Calculated properties

bare GaN(10-10), ordered monolayer of the alcohol C8H18O (R-OH → RO* + H*, R = octyl, H* on a surface anion); BEEF-vdW on rev-vdW-DF2 geometries (remark: not checked against measurements; a small difference, which magnifies errors); reaction energy per additional molecule as coverage goes from 2.43 to 3.04 nm⁻² (negative if favourable) -3.2 eV; reaction energy per additional molecule as coverage goes from 3.04 to 4.06 nm⁻² (negative if favourable) -2.5 eV
ZnMgO2 in Pmc21, N_O, ordered alloy, 2a site coordinated by 2 Mg and 2 Zn at an average distance of 1.98 Å; DD-RSH-CAM (remark: a further charge may be stable; this method missed its lab check); maximum stable charge state 5 e; lowest stable charge state q -1 e
otherwise clean GaN(10-10) with one Si atom in the nearest like top site that isn't bonded to the site, reaction CH3* + H* → CH4(g) (recombinative desorption) at two bonded surface atoms (Ga-CH3 and N-H), 1.32 nm² slab cell; transition-state theory on rev-vdW-DF2//r²SCAN+rVV10 (remark: r2SCAN+rVV10 missed its lab check on barriers); log10[k(700 °C)/s⁻¹] 1.8; log10[k(900 °C)/s⁻¹] 3.7; log10[k(1100 °C)/s⁻¹] 5.1
cubic BN (F-43m) with S on 1.56% of the N sites (1.3×10²¹ cm⁻³), periodic array of neutral dopants, at the undoped r2SCAN lattice, no spin-orbit coupling; r2SCAN (remark: not checked against measurements); doping-induced valence band edge shift (aligned at the host cores) 0.002 eV; fraction of spectral weight preserved at the valence band edge 99 %; sulfur character of the valence band edge 1.9 %; ΔEC on doping (host-core aligned) -0.142 eV; fraction of spectral weight preserved at the conduction band edge 99 %; atom-projected weight of S at the conduction band edge EC 4.7 %
non-crystalline InGaZnO4, O atom (neighbours Zn at 1.93 Å (which has 5 O), In at 2.09 Å (5 O), In at 2.12 Å (4 O), Zn at 2.36 Å (4 O); 4.39 Å from the defect) at an O vacancy holding one H (charge 0; as H on metal; the missing O was bonded to 3 In; nearest metals In at 2.0 Å, In at 2.2 Å, In at 2.3 Å, Zn at 3.1 Å and In at 3.1 Å); HSE06 on r²SCAN geometries (remark: a learned potential made the glass; the structure isn't a minimum in HSE06; it may ionize in a larger cell; this form is never the stable one in HSE06); Ns↑ − Ns↓ in the atom's PAW sphere 0.007 electrons; p-orbital spin population in the atom's PAW sphere 0.052 electrons
GaP in F-43m, Zn_i at the P-terminated core of the 30° Shockley partial, Burgers vector 1/6⟨112⟩, line along ⟨110⟩, glide plane (111), core structure: glide set, with its core atoms paired along the line, one defect per 15.4 Å of line; r2SCAN (remark: this method missed its lab check in Si); defect–dislocation binding energy at EF = EV + 0.29 eV, positive for attraction 1.49 eV; defect–dislocation binding energy at EF = EV + 1 eV, positive for attraction 2.81 eV
a-In-Hf-Zn-O (In:Hf:Zn = 3:1:2) containing an H_i defect, charge: -1, H–Zn bond: 1.75 Å, H–In bond: 1.84 Å, nearest O to H: 2.41 Å; r2SCAN (remark: a learned potential made the glass; this method's wavenumbers just missed their lab check); ω_max of H (harmonic) 1665 cm⁻¹; q_Bader(H) -0.44 e
BN in F-43m, Mn on B's site, charge +1, spin 1/2, about D2d symmetry; DD-PBE0 on HSE06 geometries; sum of B atomic spin populations 0.07 electrons; sum of Mn atomic spin populations 1.03 electrons; sum of N atomic spin populations -0.10 electrons
MoCl5 adsorbed on fluorinated β-Ga2O3(010), with 2.9 terminal F and 8.7 bridging F per nm², coverage 0.73 per nm², intact; HSE06-D3//r²SCAN+rVV10 (remark: not checked against measurements; the surface is metastable, as it has a lower form; at best metastable, as a reacted form is lower in r2SCAN+rVV10); adsorption energy (negative if bound) -1.87 eV
zinc-blende GaAs, nearest-neighbor Sn_Ga–S_As pair, most stable geometry for each charge state; DD-r²SCAN (remark: the pair may not be bound); algebraically smallest eigenvalue of Pij, the elastic dipole tensor, in the +2 charge state with EF at the valence-band edge (positive if the crystal expands) 5.4 eV; intermediate principal value of the elastic dipole tensor (positive = expansive) for charge state +2, Fermi level at the VBM 5.7 eV; elastic dipole tensor, max. principal value (q = +2, EF at VBM, > 0 for expansion) 5.7 eV
non-crystalline Co50Mo50, melt-quenched, collinear ferromagnetic initialisation; PBEsol (remark: a learned potential made the glass); total DOS per atom at the Fermi energy 1.1 states/(eV atom)
monoclinic HfO2 in P21/c, Cd on Hf's site, charge 0, atom: O with 1 O at 1.49 Å and 2 Hf at 2.11 to 2.28 Å, 3.0 Å from the defect; r²SCAN ΔSCF (remark: such values missed their lab check); initial-state term of ΔEB(O 1s) (defective minus perfect crystal, same site) 2.78 eV
unsupported (0001) film of hexagonal (P-3m1) La2O3, 6 cation layers thick, 3.9 × 3.9 × 6.1 Å indexing cell, p(2×2), bare, 2 Sr_La with 1 V_O per 53 Å² cell, dopants in the sub-surface cation layer; r²SCAN on r²SCAN+rVV10 geometries (remark: not checked against measurements); solution energy (taking up rock-salt SrO and giving off hexagonal La2O3) 0.634 eV per Sr; ΔE_vac(doped) − ΔE_vac(undoped) with ΔE_vac taken as dopant-side face minus far face 0.18 eV
AlCpCl2(ads) → AlCpCl(ads) + Cl(ads) on Al/Ru-terminated RuAl (110); rev-vdW-DF2 (remark: this method missed its lab check; an adsorbate's ring lies on the surface, and has nearly left its metal; the top lies below the separated reactants or products); barrier height from the adsorbed reactant to the transition state 0.26 eV
grain-boundary diffusion of F in the fcc Ir Σ5 (001) twist boundary; r2SCAN (remark: this method missed its lab check); total activation energy for diffusion along [310] 2.22 eV; total activation energy for diffusion along [-130] 2.23 eV; activation energy in the easiest direction minus the bulk value -0.72 eV; minimum Qgb plus segregation energy, relative to lattice diffusion -2.31 eV
F loss from MoF6* to give MoF5* and F* on the Si-terminated (112) facet of tetragonal-phase MoSi2 already carrying 4.8 I adatoms per nm², simulation cell of 1.24 nm² in the surface plane; r²SCAN+rVV10//rev-vdW-DF2 (remark: the same calculation in rev-vdW-DF2 missed its lab check on clean surfaces' barriers; the surface itself rearranges; the layer rearranges into a higher form than its reference, and a lower one may exist; any barrier to entering the layer is left out); apparent activation energy relative to the gas-phase reactant -1.49 eV
non-crystalline In–Ga–Zn oxide with [In]:[Ga]:[Zn] = 2:1:1, In atom (neighbours O at 2.15, 2.15, 2.18, 2.25 and 2.39 Å; H at 1.84 Å; nearest metal Zn at 3.22 Å; 1.84 Å from the defect) at interstitial H (charge -1; as H on metal; nearest metals In at 1.8 Å, Ga at 1.9 Å, Ga at 2.7 Å, Ga at 3.2 Å and In at 3.2 Å); HSE06 on r²SCAN geometries (remark: such values missed their lab check, which had only other elements; a learned potential made the glass; the structure isn't a minimum in HSE06; usually not the lowest form at this charge; includes a lasting rearrangement of the glass); C_Q (e²qQ/h) of ¹¹⁵In -127 MHz; ηQ 0.51
α-cristobalite SiO2(101) with 4.9 single silanols per nm², reaction O-Al(OMe)2* + H2O → O-Al(OH)(OMe)* + MeOH (co-reactant's ligand exchange; following O-H* + Al(OMe)3 → O-Al(OMe)2* + MeOH; the grafted Al is bonded to one O and one OH of the surface), 1.63 nm² cell; r²SCAN+rVV10; E_HOMO − E_vac of the slab after the reaction step with any gaseous product removed -7.33 eV; lowest unoccupied eigenvalue of the final-state slab (E_vac = 0, any gas-phase product removed) -1.89 eV; μ_after − μ_before for the surface in this step (per cell, outward component, without any gaseous product) -0.07 e Å
Si2N2O, primary knock-on silicon atom, sinoite structure, c < b < a, PKA with 3 N and 1 O nearest neighbours, 200 atoms at 0 K, launch direction [-1 -0.34 0.94] lying 36° from the nearest bond, closest pass 0.9 Å to the N atom 3.8 Å ahead, a single trajectory at a recoil energy of 32.6 eV; r²SCAN molecular dynamics; potential energy relative to the perfect crystal at 3.76 fs 6.77 eV; potential energy relative to the perfect crystal at 5.31 fs 9.50 eV; potential energy relative to the perfect crystal at 7.89 fs 9.47 eV; potential energy relative to the perfect crystal at 10.9 fs 11.87 eV; potential energy relative to the perfect crystal at 16.58 fs 14.68 eV; potential energy relative to the perfect crystal at 24.26 fs 18.36 eV
tungsten segregated at the Rh(111)∥TiN(001) coincidence interface, most compressed Rh site, solute density 1/1.00 nm⁻², coincidence cell 16:11, twist 4.3°, ε(TiN) = 2.4%, -0.8%; r2SCAN (remark: not checked against measurements; an idealized interface, with no sites tried inside the TiN); solute binding energy relative to a substitutional site in bulk Rh, negative if bound -0.01 eV
N vacancy with added H near the interface of Si3N4 on the polar faces of GaN, amorphous Si3N4 on GaN(0001) (Ga face), interface no. 1, 1.5 Å from the interface into the Si3N4; HSE06 (remark: one site in one model; the defect moves or rebonds away from this site; the passivant doesn't stay bonded at the defect; not checked against measurements); dissociation energy for release of a free H atom, defect charge q = +1 in both initial and final states 2.16 eV; dissociation energy for release of a free H atom, defect charge q = 0 in both initial and final states 3.82 eV; binding energy of H in the p-type limit (EF at the GaN VBM, free-atom reference, positive if bound) 4.41 eV; Eb vs. free H atom (EF = Ev + Eg/2 in GaN, > 0 if bound) 2.85 eV; Eb vs. free H atom (EF = Ec of GaN, > 0 if bound) 2.64 eV
Ba-substituted polar orthorhombic Hf0.5Zr0.5O2 with Ba on 6.25% of cation sites and 3.12% of the O sites vacant to compensate it, (111)-oriented film at 0% epitaxial strain, biaxial, one Hf15Zr15Ba2O62 special quasirandom structure, uniform switching through the Pbcm phase, oxygen ions passing through the cation planes; r²SCAN+rVV10 (remark: not checked against measurements); energy barrier for polarization reversal 125.7 meV per formula unit; relative energy of the reversed state (initial state = 0, dopants not redistributed) 0.0 meV per formula unit; Psp (half the switching charge along c) 60.0 μC/cm2; out-of-plane spontaneous polarization 34.8 μC/cm2
C in Fd-3m, Pt_C, total spin moment of 3 μB in the -1 charge state and 2 μB in the -2 charge state; r2SCAN (remark: one charge would lose its carrier to a band; such values missed their lab check); Franck–Condon energy EFC in final charge state -1, from the ground-state geometry of initial charge state -2 0.18 eV; Huang–Rhys S of the final charge state -1 after a vertical transition at the geometry of charge state -2 6.4; effective vibrational energy ħΩ of the charge -1 state along the -1/-2 configuration coordinate 28 meV; Franck–Condon energy EFC in final charge state -2, from the ground-state geometry of initial charge state -1 0.14 eV; Huang–Rhys S of the final charge state -2 after a vertical transition at the geometry of charge state -1 5.0; effective vibrational energy ħΩ of the charge -2 state along the -1/-2 configuration coordinate 27 meV
Na/Ta co-doped CaTiO3 perovskite (1 Na replacing Ca and 1 Ta replacing Ti per 8 f.u.), single SQS, zero stress, space group P1, pseudocubic axes with a ≤ b ≤ c; PBEsol (remark: not checked against measurements; the perovskite cell's tilts and polarity may come from its cation order; includes local shifts around the defects); average polar shift of Ti in the a direction 0.018 angstrom; average Ti polar off-centering along b 0.016 angstrom; average polar shift of Ti in the c direction 0.076 angstrom